Calculated properties

## Ni4Al3Sn [Im-3m], neutral aluminum-on-nickel antisite (Al_Ni), relative to the pure elements, supercell of 32 atoms
DFT (r2SCAN) results
remark: doubtful
E_form: 1.97 eV

## 6H-germanium carbide, neutral carbon-on-germanium antisite (C_Ge) (site 1 of 3), supercell of 36 atoms, under carbon-rich conditions
DFT (PBE) results
E_form: 3.33 eV